PBEsol on HSE06 geometries run on BN [F-43m], B-site C neighboring N-site C, +1 charge state, S = 1/2, symmetry close to Cs finished: total spin-up minus spin-down population of the B atoms = 0.14 electrons, total spin-up minus spin-down population of the C atoms = 0.19 electrons, total spin-up minus spin-down population of the N atoms = 0.66 electrons